With vdW-DF-C09, we obtain for the Nb₂TiN₃(010) surface (space group Cmcm, no. 63) (15.3 Å film) a N(E) within ~0.2 eV of EF of 0.418 states/eV per atom.

Calculations on the Nb₃TiC₂N₂(11-20) surface (space group P-6m2, no. 187) (6.1 Å film) with DFT (PBE) yield a N(E) within ~0.2 eV of EF of 0.532 states/eV per atom.